DFT results

am-InGaZnO4, Zn atom (bonded to 4 O; 3.73 Å from the defect) at an O vacancy holding one H (charge -1; as H on metal; the missing O was bonded to 2 Ga and 2 Zn; nearest metals Zn at 2.0 Å, Ga at 2.0 Å, Zn at 2.0 Å, Ga at 2.4 Å and Zn at 3.3 Å) by r2SCAN (remark: not checked against measurements; a learned potential made the glass; metals trap two of the electrons, and in HSE06 such forms are almost never as stable as charge +1; without the cell's charged background, about 0.2 eV higher per unit of positive charge; with the core hole its sign may differ) -> initial-state contribution to the Zn 1s binding energy shift from the average over Zn atoms in the defect-free film 0.35 eV, change in the atom's initial-state Zn 1s binding energy on introducing the defect -0.03 eV